Simulation summary

A Mo atom occupying a Ga lattice site (Mo_{Ga}) in InGaS3 (P6_1) (1/6 substitution) was studied in DD-RSH-CAM, where its calculated energy gap between occupied and unoccupied states equals 1.657 eV, its net spin magnetic moment per cell equals 1 Bohr magnetons and its maximum spin magnetic moment on a single atom equals 0.725 Bohr magnetons.
Within HSE06, the TaNb10(100) surface (C2/m) (16.2 Å thick) is found to have a DOS near EF (about ±0.2 eV) of 1.089 states/eV per atom.
the CsReF6(11-20) surface (R-3) (4.0 Å thick) was studied in r²SCAN, where its maximum spin magnetic moment on a single atom equals 1.101 Bohr magnetons.
the SrPd2Sb(100) surface (Pnma) (3.9 Å thick) was studied in HISS+SOC, where its DOS near EF (about ±0.2 eV) equals 0.741 states/eV per atom.
A Cu atom occupying a Rh lattice site (Cu_{Rh}) in MgScRhZn (F-43m) (1/8 substitution) was studied in HSE06, where its DOS near EF (about ±0.4 eV) equals 0.455 states/eV per atom.
Within MACE-MPA-0 (machine-learned potential), In6AlP5Sb2 (R3m) is found to have a G_Hill of 22.09 GPa, a Young's modulus (Voigt–Reuss–Hill average) of 58.67 GPa, a c11 of 91.47 GPa, a c12 of 41.26 GPa, a c13 of 37.28 GPa and a c33 of 97.93 GPa.
the Pd2CuIn(100) surface (I4/mmm) (6.1 Å thick) was studied in r²SCAN+SOC, where its specific surface energy equals 1.39 J m⁻².
A neutral C interstitial (C_{i}) in Zr2NiAu3Al2 (P3m1) (32-atom cell, μi = μi(pure element)) was studied in GGA-PBEsol, where its energy of formation equals 0.70 eV.
Neutral antisite In on the Ga sublattice (In_{Ga}) (site 1 of 2) in In2GaSe2S (P3m1) (36-atom cell, μi = μi(pure element)) was studied in HSE06+D3(BJ) (remark: doubtful: it includes the strain energy of another functional's geometry), where its energy of formation equals -0.04 eV.
Within GGA-PBEsol, Y3ScIr4 (P4/mmm) is found to have a K0 of 153 GPa.
Within PET-OMAD-S (machine-learned potential), Ti2Se3 (R-3c) is found to have a formation enthalpy of -1.17 eV atom⁻¹.
Neutral antisite vanadium on the Cr sublattice (next to 8 Cr) in V3Cr5 (Im-3m) (32-atom simulation cell) was studied in rVV10, where its DOS near EF (about ±0.4 eV) equals 0.841 states/eV per atom.